Computed values

Formula; Symmetry; Case; Functional; Result
Bi0.75Sb1.25S3; Pnma; random alloy; r2SCAN+rVV10; "mean separation between nearest-neighbor bismuth and sulfur atoms 2.75 angstrom; mean separation between nearest-neighbor antimony and sulfur atoms 2.65 angstrom"
Te0.747S0.253; P3121; random alloy; r2SCAN+rVV10; "average NN distance d(Te–Te) 2.83 angstrom; mean separation between nearest-neighbor tellurium and sulfur atoms 2.50 angstrom; average NN distance d(S–S) 2.07 angstrom"
ScNb0.65Ta0.35O4; P2/c; statistically disordered mixed crystal; r2SCAN; "mean separation between nearest-neighbor niobium and oxygen atoms 2.01 angstrom; mean separation between nearest-neighbor tantalum and oxygen atoms 2.00 angstrom"
Ba0.246Ca0.754O; Fm-3m; statistically disordered mixed crystal; r2SCAN; "mean separation between nearest-neighbor barium and oxygen atoms 2.64 angstrom; mean separation between nearest-neighbor calcium and oxygen atoms 2.46 angstrom"
Ni0.746Al0.254; Fm-3m; statistically disordered mixed crystal; r2SCAN; "average NN distance d(Ni–Ni) 2.50 angstrom; mean separation between nearest-neighbor nickel and aluminum atoms 2.49 angstrom; average NN distance d(Al–Al) 2.68 angstrom"
Zr2Se0.5S0.5; Pnnm; statistically disordered mixed crystal; r2SCAN; "mean separation between nearest-neighbor zirconium and selenium atoms 2.77 angstrom; mean separation between nearest-neighbor zirconium and sulfur atoms 2.72 angstrom"
GaTe0.114Se0.886; P63/mmc; statistically disordered mixed crystal; r2SCAN+rVV10; "mean separation between nearest-neighbor gallium and tellurium atoms 2.63 angstrom; mean separation between nearest-neighbor gallium and selenium atoms 2.46 angstrom"
Ni2Hf0.5Ta0.5Al; Fm-3m; statistically disordered mixed crystal; r2SCAN; "mean separation between nearest-neighbor nickel and hafnium atoms 2.64 angstrom; mean separation between nearest-neighbor nickel and tantalum atoms 2.55 angstrom"
ZnTi0.375Ge0.625O3; R-3; statistically disordered mixed crystal; r2SCAN; "mean separation between nearest-neighbor titanium and oxygen atoms 1.97 angstrom; mean separation between nearest-neighbor germanium and oxygen atoms 1.91 angstrom"
RuSi0.233Sc0.767; Pm-3m; statistically disordered mixed crystal; r2SCAN; "mean separation between nearest-neighbor ruthenium and silicon atoms 2.62 angstrom; mean separation between nearest-neighbor ruthenium and scandium atoms 2.74 angstrom"
Y0.75In1.25O3; Ia-3; statistically disordered mixed crystal; r2SCAN; "mean separation between nearest-neighbor yttrium and oxygen atoms 2.27 angstrom; mean separation between nearest-neighbor indium and oxygen atoms 2.20 angstrom"
CaFe3CuAl8; I4/mmm; statistically disordered mixed crystal; r2SCAN; "average NN distance d(Fe–Fe) 2.50 angstrom; mean separation between nearest-neighbor iron and copper atoms 2.56 angstrom; mean separation between nearest-neighbor iron and aluminum atoms 2.59 angstrom; average NN distance d(Cu–Cu) 2.52 angstrom; mean separation between nearest-neighbor copper and aluminum atoms 2.62 angstrom"
Mg0.5Zn0.5SiN2; Pna21; random alloy; r2SCAN; "mean separation between nearest-neighbor magnesium and nitrogen atoms 2.08 angstrom; mean separation between nearest-neighbor zinc and nitrogen atoms 2.05 angstrom"
In6W0.75Te0.25O12; R-3; random alloy; r2SCAN; "mean separation between nearest-neighbor tungsten and oxygen atoms 1.93 angstrom; mean separation between nearest-neighbor tellurium and oxygen atoms 1.94 angstrom"
GeSe0.75Te0.25; Pnma; statistically disordered mixed crystal; r2SCAN+rVV10; "mean separation between nearest-neighbor germanium and selenium atoms 2.56 angstrom; mean separation between nearest-neighbor germanium and tellurium atoms 2.75 angstrom"
Mn0.75Fe0.25Sn2; I4/mcm; statistically disordered mixed crystal; r2SCAN; "average NN distance d(Mn–Mn) 2.78 angstrom; mean separation between nearest-neighbor manganese and iron atoms 2.69 angstrom; mean separation between nearest-neighbor manganese and tin atoms 2.87 angstrom; average NN distance d(Fe–Fe) 2.85 angstrom; mean separation between nearest-neighbor iron and tin atoms 2.83 angstrom"
SrInYO4; Pnma; statistically disordered mixed crystal; r2SCAN; "mean separation between nearest-neighbor indium and oxygen atoms 2.22 angstrom; mean separation between nearest-neighbor yttrium and oxygen atoms 2.28 angstrom"
Zn0.745Cd0.255S; F-43m; random alloy; r2SCAN; "mean separation between nearest-neighbor zinc and sulfur atoms 2.35 angstrom; mean separation between nearest-neighbor cadmium and sulfur atoms 2.52 angstrom"
YGdO3; Ia-3; statistically disordered mixed crystal; r2SCAN; "mean separation between nearest-neighbor yttrium and oxygen atoms 2.29 angstrom; mean separation between nearest-neighbor gadolinium and oxygen atoms 2.32 angstrom"
ZrGe0.65Si0.35O4; I41/a; statistically disordered mixed crystal; r2SCAN; "mean separation between nearest-neighbor germanium and oxygen atoms 1.77 angstrom; mean separation between nearest-neighbor silicon and oxygen atoms 1.66 angstrom"
In3Te3Se; R-3m; statistically disordered mixed crystal; r2SCAN+rVV10; "mean separation between nearest-neighbor indium and tellurium atoms 3.02 angstrom; mean separation between nearest-neighbor indium and selenium atoms 2.91 angstrom"
Ca0.25Sr0.75Rh2Ge2; I4/mmm; statistically disordered mixed crystal; r2SCAN; "mean separation between nearest-neighbor calcium and rhodium atoms 3.38 angstrom; mean separation between nearest-neighbor calcium and germanium atoms 3.26 angstrom; mean separation between nearest-neighbor strontium and rhodium atoms 3.41 angstrom; mean separation between nearest-neighbor strontium and germanium atoms 3.28 angstrom"
ZnCr0.5Fe1.5O4; Fd-3m; statistically disordered mixed crystal; r2SCAN+U; "mean separation between nearest-neighbor chromium and oxygen atoms 2.00 angstrom; mean separation between nearest-neighbor iron and oxygen atoms 2.03 angstrom"
Ni0.625Co0.375O; Fm-3m; statistically disordered mixed crystal; r2SCAN+U; "mean separation between nearest-neighbor nickel and oxygen atoms 2.10 angstrom; mean separation between nearest-neighbor cobalt and oxygen atoms 2.12 angstrom"